Computed values

An O atom (bonded to 1 In, 1 Ga and 1 Zn; 3.39 Å from the defect) at interstitial H (charge -1; as a hydroxyl; nearest metals Ga at 2.4 Å, Zn at 2.7 Å, In at 2.7 Å, In at 2.9 Å and Ga at 2.9 Å) in low-density a-InGaZnO4 (ρ = 4.75 g/cm³) was studied in HSE06 on r²SCAN geometries (remark: such values missed their lab check; a learned potential made the glass; it may ionize in a larger cell; metals trap two of the electrons, and in HSE06 such forms are almost never as stable as charge +1), where its quadrupole coupling C_Q of ¹⁷O equals 5.10 MHz.